{"formula": "amorphous HfO2 with 6.7 OH per nm², then with OH replaced by Cl at 5.0 per nm²", "case": "recoil ejection of HfCl from the surface, 13.25 eV recoil of HfCl as a whole along the outward surface normal, 3 Hf-O and 2 Hf-Cl bonds to the surface, Hf 2.36 Å below the highest atom, 1.19 nm² cell, 0 K, single trajectory, departing fragment = kicked atoms plus any ligands still attached, minus any atoms that broke away", "xc": "r2SCAN molecular dynamics", "remark": "may be off, as the trajectory didn't conserve energy well; a learned potential made the glass", "normal kinetic energy of the departing fragment at 200.73 fs [eV]": 0.88, "normal kinetic energy of the departing fragment at 265.23 fs [eV]": 0.55}
{"formula": "Si0.5Ge0.5(100):OH,H with OH at the Si and H at the Ge of each dimer, alternating sides of the row", "case": "recoil ejection of GeH from the surface, 8.597 eV recoil of GeH as a whole along the outward surface normal, 3 Ge-Si bonds to the surface, Ge 2.14 Å below the highest atom, 1.22 nm² cell, 0 K, single trajectory, departing fragment = kicked atoms plus any ligands still attached, minus any atoms that broke away", "xc": "r2SCAN molecular dynamics", "normal kinetic energy of the departing fragment at 149.59 fs [eV]": 0.60, "normal kinetic energy of the departing fragment at 193.55 fs [eV]": 0.37}